Calculated properties

nickel platinum oxide NiPtO4 (space group P2/m) / rev-vdW-DF2 / density: 8.087 g/cm³ / mean distance to the nearest neighbour: 1.926 Å / mean distance from Ni to its 6 nearest neighbours: 1.915 Å / mean distance from Pt to its 6 nearest neighbours: 2.022 Å
strontium manganese trioxide (SrMnO3) (space group P6_3/mmc) / PBEsol (remark: not the ground state) / density: 5.213 g/cm³ / mean distance to the nearest neighbour: 2.053 Å / lattice constant a: 5.395 Å / lattice constant c: 4.817 Å / mean distance from Sr to its 12 nearest neighbours: 2.811 Å
Al3In3Sb2PAs3 (space group P31m) / PBEsol / density: 4.755 g/cm³ / mean distance to the nearest neighbour: 2.510 Å / lattice constant a: 7.325 Å / lattice constant c: 6.949 Å / mean distance from P to its 4 nearest neighbours: 2.436 Å / mean distance from Sb to its 4 nearest neighbours: 2.709 Å
Ti5CoIn2N2 (space group I4/mmm) / PBEsol (remark: not the ground state) / density: 6.726 g/cm³ / mean distance to the nearest neighbour: 2.189 Å / lattice constant a: 5.858 Å / lattice constant c: 7.998 Å / mean distance from Ti to its 2 nearest neighbours: 2.073 Å / mean distance from Co to its 2 nearest neighbours: 1.923 Å
intermetallic TiNb3 (space group Fm-3m) / PBE / density: 7.622 g/cm³ / mean distance to the nearest neighbour: 2.848 Å / lattice constant a: 6.578 Å / mean distance from Nb to its 8 nearest neighbours: 2.848 Å / mean distance from Ti to its 8 nearest neighbours: 2.848 Å
intermetallic W3Al (space group Immm) / r2SCAN / density: 15.41 g/cm³ / mean distance to the nearest neighbour: 2.678 Å / lattice constant a: 3.199 Å / lattice constant b: 4.434 Å / lattice constant c: 8.793 Å / mean distance from W to its 8 nearest neighbours: 2.718 Å
SnZrGeSi3N8 (space group R3m) / PBEsol / density: 5.528 g/cm³ / mean distance to the nearest neighbour: 1.910 Å / lattice constant a: 5.826 Å / lattice constant c: 14.68 Å / mean distance from Sn to its 4 nearest neighbours: 2.034 Å / mean distance from Zr to its 4 nearest neighbours: 2.118 Å
ordered LiTa0.75Nb0.25O3 (space group R3) / PBEsol / density: 6.753 g/cm³ / mean distance to the nearest neighbour: 1.938 Å / lattice constant a: 5.141 Å / lattice constant c: 27.57 Å / mean distance from Nb to its 6 nearest neighbours: 1.989 Å / mean distance from Ta to its 6 nearest neighbours: 1.992 Å